{"formula": "amorphous SiO2 with 4.1 OH per 100 Å² of surface", "case": "tetrakis(dimethylamido)hafnium adsorbed on a full inhibitor layer of dichlorodimethylsilane (bound by SiMe2Cl2 + H* → SiC2H6Cl* + HCl; 2.8 per nm²), 1.45 nm² surface unit cell, gas-phase pressure of 10 Pa", "xc": "transition-state theory on ωB97M-V//r2SCAN+rVV10", "remark": "not checked against measurements; one patch of a glass that a learned potential made; the slab has a lower form; with estimated vibrations", "log10 of the equilibrium fractional coverage by the intact molecule at 250 °C, ignoring reactions": -8.8}